{"compound": "CoPS", "space_group": "Pmn21", "system": "(010) surface, 8.7 Å film", "method": "LDA", "remark": "doubtful: it includes the strain energy of another functional's geometry", "surface energy per unit area [J m-2]": 1.97}
{"compound": "Al7GaP7As", "space_group": "Cm", "method": "PBEsol", "Voigt–Reuss–Hill shear modulus [GPa]": 45.62, "Hill-averaged Young's modulus [GPa]": 116.0, "ν_VRH": 0.272, "empirical Vickers hardness estimate [GPa]": 6.888}
{"compound": "BaRh2Sb", "space_group": "R-3m", "system": "(10-10) surface, 7.8 Å film", "method": "PBEsol", "remark": "doubtful: the average over energy may be far from the value at the Fermi level itself, and can even change the other way", "average DOS within approximately ±0.2 eV of the Fermi level [states/eV per atom]": 0.570}
{"compound": "CaBa3", "space_group": "P4/mmm", "method": "PBEsol", "cell volume per atom [Å³/atom]": 53.4}
{"compound": "Al2GaPdLa", "space_group": "Imm2", "system": "(010) surface, 8.7 Å film", "method": "BEEF-vdW", "average DOS within approximately ±0.2 eV of the Fermi level [states/eV per atom]": 0.686}
{"compound": "Al2TeSe", "space_group": "P3m1", "system": "Cd_Al center (site 2 of 4), 1 in 16", "method": "HSE06+D3(BJ)", "remark": "doubtful", "net spin magnetic moment per cell [Bohr magnetons]": 0.500, "highest spin moment of any atom [Bohr magnetons]": 0.045}
{"compound": "Mg6ZnAl", "space_group": "C2/m", "system": "Ga substituting for Zn, 1 in 4", "method": "PET-MAD-S 1.6 (machine-learned potential)", "energy of substitution [eV]": -0.12}
{"compound": "Zn3Pd2Sr2", "space_group": "C2/m", "system": "(010) surface, 10.3 Å film", "method": "PBEsol", "electron work function [eV]": 3.20}
{"compound": "Co3Ni", "space_group": "Pm-3m", "system": "(111) surface, 6.0 Å film", "method": "PBEsol", "nearest-neighbor distance averaged over all atoms [Å]": 2.419, "slab thickness d between the centres of the outermost atoms [Å]": 3.960, "separation of the closest pair of atoms [Å]": 2.416}
{"compound": "GaSc4N5", "space_group": "Immm", "system": "(001) surface, 7.8 Å film", "method": "HSE06", "nearest-neighbor distance averaged over all atoms [Å]": 2.143, "slab thickness d between the centres of the outermost atoms [Å]": 6.066, "separation of the closest pair of atoms [Å]": 2.115}
{"compound": "Ga8Ni6Mg", "space_group": "R-3", "system": "(0001) surface, 9.6 Å film", "method": "PBEsol", "average DOS within approximately ±0.2 eV of the Fermi level [states/eV per atom]": 0.319}
{"compound": "Y3GeTe2", "space_group": "Immm", "system": "(100) surface, 8.4 Å film", "method": "r²SCAN+SOC", "electron work function [eV]": 3.34}
{"compound": "ZnGePAs", "space_group": "Cc", "system": "(010) surface, 11.8 Å film", "method": "HSE06", "electron affinity (EA) [eV]": 4.35}
{"compound": "HgS", "space_group": "Pmn21", "system": "(100) surface, 9.6 Å film", "method": "r2SCAN", "absorbed-to-incident intensity ratio I_abs/I0 at 589 nm (free-standing film) [%]": 4.494, "absorbed-to-incident intensity ratio I_abs/I0 at 193 nm (free-standing film) [%]": 11.51}
{"compound": "AlTi2HfN", "space_group": "Cmcm", "system": "(110) surface, 8.9 Å film", "method": "r²SCAN+SOC", "average DOS within approximately ±0.2 eV of the Fermi level [states/eV per atom]": 0.841}
{"compound": "Ge4SSe3", "space_group": "Pm", "system": "Ga_Ge center (site 3 of 4), 6.25% Ga", "method": "rev-vdW-DF2", "net spin magnetic moment per cell [Bohr magnetons]": 0.999, "highest spin moment of any atom [Bohr magnetons]": 0.192}
{"compound": "tetradymite-type Bi2Te2Se", "space_group": "R-3m", "method": "r²SCAN+rVV10", "unit cell dimension a [Å]": 4.305, "unit-cell parameter c [Å]": 30.98, "observed": "a = 4.28, c = 29.86 Å"}
{"compound": "Ti4Hf3N7", "space_group": "R-3m", "method": "SevenNet-l3i5 (machine-learned potential)", "Voigt–Reuss–Hill shear modulus [GPa]": 128.0, "Hill-averaged Young's modulus [GPa]": 331.3, "second-order elastic constant C11 [GPa]": 417.4, "second-order elastic constant C12 [GPa]": 180.8, "second-order elastic constant C13 [GPa]": 197.4, "second-order elastic constant C33 [GPa]": 428.7}
{"compound": "Rh3W", "space_group": "P63/mmc", "method": "HSE06", "average DOS within approximately ±0.4 eV of the Fermi level [states/eV per atom]": 0.538}
{"compound": "HfBa2O4", "space_group": "I4/mmm", "system": "(001) surface, 20.0 Å film", "method": "r2SCAN", "remark": "doubtful: the cell, or its vacuum, may be too small for this result", "electron affinity (EA) [eV]": 0.57}
{"compound": "NiPtO2", "system": "(11-20) slab, about 7 Å thick (on the ordered crystal's own axes), with Cr for the outermost Ni", "method": "r2SCAN", "magnetic moment [μ_B/atom]": 0.44}
{"compound": "Mo2TaNbAs6", "space_group": "Cm", "method": "r2SCAN", "cell volume per atom [Å³/atom]": 18.5}
{"compound": "Ag3In", "space_group": "P63/mmc", "system": "Pb substituting for In, 1 in 6", "method": "r²SCAN+SOC", "average DOS within approximately ±0.4 eV of the Fermi level [states/eV per atom]": 0.303}
{"compound": "InS2", "space_group": "C2/m", "method": "r²SCAN+D3(BJ)", "incompressibility [GPa]": 37}
{"compound": "Cu7Ag", "system": "(100) slab, about 7 Å thick, with Rh for the outermost Ag", "method": "N12-SX", "average DOS within approximately ±0.2 eV of the Fermi level [states/eV per atom]": 0.171}
{"compound": "BiAlSe", "space_group": "P21/m", "method": "rVV10", "softest optical mode frequency at q = 0 (negative if unstable) [cm^-1]": 44.93}
{"compound": "Bi2Sn6Pd", "space_group": "P31m", "system": "neutral V_Sn center (2-fold site), 27-atom cell", "method": "HSE06", "average DOS within approximately ±0.4 eV of the Fermi level [states/eV per atom]": 0.412}
{"compound": "MoSnTe4", "space_group": "P-6m2", "system": "neutral H_i center, 24-atom cell, from the pure elements", "method": "PET-MAD-S 1.6 (machine-learned potential)", "remark": "doubtful: it includes the strain energy of another functional's geometry", "defect formation energy [eV]": 0.87}
{"compound": "ilmenite TiNiO3", "space_group": "R-3", "system": "Ba_Ti center, 1 in 8", "method": "PBEsol", "remark": "not the ground state", "net spin magnetic moment per cell [Bohr magnetons]": 14, "highest spin moment of any atom [Bohr magnetons]": 1.492}
{"compound": "Ni2ZrSi2", "space_group": "I4/mmm", "system": "Ta_Zr center, 1 in 5", "method": "SG4", "average DOS within approximately ±0.4 eV of the Fermi level [states/eV per atom]": 0.596}
{"compound": "Al2Ta3C", "space_group": "P4132", "system": "(001) surface, 3.5 Å film", "method": "HISS", "electron work function [eV]": 4.10}
{"compound": "AlMoSb", "system": "(100) slab, about 9 Å thick", "method": "vdW-DF3-opt1", "average DOS within approximately ±0.2 eV of the Fermi level [states/eV per atom]": 0.801}